Simulation summary

- NaBa₂La₂AsS₄ in C2/m, No. 12: DFT-r2SCAN G 27 GPa, elastic modulus 67 GPa
- LuCuO₃ in Pnma, No. 62: r2SCAN+U theoretical density 9.09 g cm⁻³, energy relative to competing phases 67 meV per atom
- SrSnP₂ in I4̄2d, No. 122: HSE06+D3 calculated lowest direct bandgap 1.74 eV, theoretical density 4.30 g cm⁻³, energy relative to competing phases 127 meV per atom
- ScSe₂ in C2/m, No. 12: DFT-r2SCAN lattice thermal conductivity along the a axis at 300 K from the Boltzmann transport equation with r2SCAN 2.80 W/(m K), component of the lattice thermal conductivity tensor along b at 300 K (DFT-r2SCAN, BTE) 7.65 W/(m K), lattice thermal conductivity along the c axis at 300 K (BTE, r2SCAN) 6.70 W/(m K), phonon mean free path at which the normalized cumulative κ_L reaches 0.5 (BTE with r2SCAN, T = 300 K) 30.1 nm, lattice contribution to the thermal conductivity at 300 K (directional average, single isotope per element, r2SCAN + BTE) 5.86 W/(m K), four-phonon scattering fraction for heat-carrying modes at 300 K from the Boltzmann transport equation with r2SCAN 8.0 %
- YSiHBrF3 in Cmcm: r2SCAN with independent particles and HSE06's gap, where absorption reaches 1 per μm absorption onset (α = 1 μm⁻¹) 3.51 eV
- LiNbO3-type ZnTiO₃: TASK calculated TASK lowest direct band gap minus fundamental band gap 0.05 eV
- B₂S₃ in Cc, No. 9: DFT-r2SCAN (remark: without LO-TO splitting) highest-frequency Γ mode without LO–TO splitting 788 cm^-1
- Ba2CaMg2As2F4 in I4/mmm: DFT-r2SCAN ΔE_f -2.80 eV/atom